beryllium in P6_3/mmc, +1.6% (0001) biaxial strain; r2SCAN+rVV10; electronic DOS in a window of about ±0.2 eV centered on the Fermi energy 0.061 states/eV per atom; elastic strain energy 4.393 meV atom⁻¹; average in-plane stress (σxx + σyy)/2 (tensile > 0) 5.379 GPa
TiW3 in P2/m, -1.5% uniaxial strain parallel to [001]; PBEsol; electronic DOS in a window of about ±0.2 eV centered on the Fermi energy 0.821 states/eV per atom